With HSE06 on r2SCAN geometries, we obtain for an O atom (neighbours Ga at 1.86 Å (which has 5 O), Ga at 1.89 Å (3 O), In at 2.11 Å (5 O); 2.44 Å from the defect) at an O vacancy (charge 0; the missing O was bonded to 3 Ga; nearest metals Ga at 1.4 Å, Ga at 1.6 Å, Ga at 2.8 Å, Ga at 3.2 Å and Ga at 3.4 Å) in amorphous In-Ga-O with In:Ga = 1:5 (remark: such values missed their lab check; a learned potential made the glass) a ¹⁷O QCC (C_Q) of 5.81 MHz and a quadrupole asymmetry parameter η of 0.15.

Calculations on an O atom (bonded to 3 In and 1 Ga; 3.50 Å from the defect) at an O vacancy (charge +2; the missing O was bonded to 2 In and 1 Ga; nearest metals Ga at 2.3 Å, In at 2.5 Å, In at 2.5 Å, Ga at 2.6 Å and In at 2.9 Å) in amorphous In-Ga-O with In:Ga = 3:1 with HSE06 on r2SCAN geometries (remark: such values missed their lab check; a learned potential made the glass) yield a ¹⁷O QCC (C_Q) of 5.26 MHz.

With LAK on r2SCAN geometries, we obtain for an O atom (bonded to 1 In, 1 Ga and 1 Zn; to 2 In, 1 Ga and 1 Zn without the defect; 2.71 Å from the defect) at interstitial H (charge -1; as a hydroxyl; nearest metals Ga at 2.5 Å, Ga at 2.5 Å, In at 2.6 Å, In at 2.7 Å and In at 2.8 Å) in non-crystalline In–Ga–Zn oxide with [In]:[Ga]:[Zn] = 4:1:1 (remark: such values missed their lab check; a learned potential made the glass; the structure isn't a minimum in HSE06; metals trap two of the electrons, and in HSE06 such forms are almost never as stable as charge +1) a ¹⁷O QCC (C_Q) of 3.44 MHz.

Calculations on an O atom (bonded to 4 In; 3.62 Å from the defect) at interstitial H (charge -1; as H on metal; nearest metals Zn at 1.8 Å, In at 2.0 Å, In at 3.3 Å, In at 3.3 Å and In at 3.4 Å) in amorphous In-Zn-O with In:Zn = 5:1 with LAK on r2SCAN geometries (remark: such values missed their lab check; a learned potential made the glass; usually not the lowest form at this charge) yield a ¹⁷O QCC (C_Q) of 2.86 MHz.